DFT results

Compound & Symmetry & System & Theory & Remark & Result \\
\hline
cubic Laves phase LaAl₂ & - & dilute Mn impurity & r2SCAN & it replaces Al & heat of solution at saturation 0.01 eV; change of volume -0.6 Å³ per solute atom; solute moment 4.0 μB \\
C₁₀H₈CdCl₂N₂ & No. 50 & - & r2SCAN+rVV10 & - & exfoliation energy 19.6 meV/Å²; exfoliation energy 37 meV/atom; layer ionisation energy 5.84 eV; layer electron affinity 3.55 eV \\
GeO & No. 29 & sulfur on the oxygen site & r2SCAN+rVV10 with HSE06 band edges & further charges may be stable & transition level above valence band (0/-2) 2.23 eV; transition level below conduction band (0/-2) 0.48 eV \\
baddeleyite-type HfO₂ & - & complex of tin on the hafnium site and yttrium on the hafnium site & HSE06 & - & metastable transition level above valence band (-1/-2) 5.03 eV; metastable transition level below conduction band (-1/-2) 0.66 eV; metastable transition level above valence band (-2/-3) 4.50 eV; metastable transition level below conduction band (-2/-3) 1.19 eV \\
V0.25Sn0.75O2 & P42/mnm & random alloy & r2SCAN+U & - & mean sizes of spin moments in atomic spheres (V) 0.84 μB \\
(31̄0)-oriented Nd₄PdO₇ surface & No. 2 & O termination above Nd₃O₅ (out of Nd₆Pd₂O₁₀), Nd and O and, on the other side, O termination above O, Nd₃Pd₂O₅ (out of Nd₆Pd₂O₁₀), Nd, O and O & r2SCAN & - & mean surface energy 1.19 J/m²; filled surface states above valence top 0.17 eV; empty surface states below conduction bottom 0.62 eV; mean tensile surface stress averaged over directions 1.5 N/m \\
(101̄)-oriented Ba₂BiO₄ surface & No. 1 & a half-occupied layer of BiO₂ termination above Ba, from the bulk band edges & r2SCAN & - & ionization potential 3.06 eV \\
(101̄0)-oriented h-ScRuSi surface & - & Sc termination above Si & r2SCAN & - & outer atoms move out from slab middle (Sc) -0.10 Å \\
Ca2ZrO4 & Pbam & Li on Ca's site & DD-RSH-CAM & further charges may be stable & transition level above valence band (+1/0) 1.33 eV; transition level below conduction band (+1/0) 5.62 eV; transition level above valence band (0/-1) 1.84 eV; transition level below conduction band (0/-1) 5.10 eV \\
(112̄0)-oriented K₆CoSe₄ surface & No. 186 & K termination above KSe & r2SCAN+rVV10 & - & moment within spheres of topmost atoms (Co) 2.44 μB \\
(101̄0)-oriented CaLa₅In₃ surface & No. 189 & La₂In termination above CaLaIn & r2SCAN & - & moment within spheres of topmost atoms (La) 0.30 μB \\
CaCrSi4O10 & P4/ncc & (001) surface, ending in half a plane of Ca over CrO4, from the bulk band edges & r2SCAN+U & - & electron affinity 0.68 eV \\
(101̄0)-oriented Te-I surface & - & Te termination above Te and Te & r2SCAN+rVV10 & - & outer atoms move out from slab middle (Te) -0.03 Å \\
Y6PdTe2 & Pnma & (101) surface, ending in Y over half a plane of Y, Pd, Y, Te and Y & r2SCAN+rVV10 & - & work function 3.19 eV \\
Ba3Sr4O7 & Immm & Er on Sr's site, site 4i at 0 0 0.43, in the growth that favours it most & r2SCAN with HSE06 band edges & - & formation energy with Fermi level in mid gap -0.98 eV \\
rhombohedral B₄C & No. 166 & boron-site vacancy, 18h position, fractional coordinates 0.17, 0.83, 0.14 & r2SCAN with HSE06 band edges & - & emission width at 300 K (hole capture at charge -1) 0.35 eV \\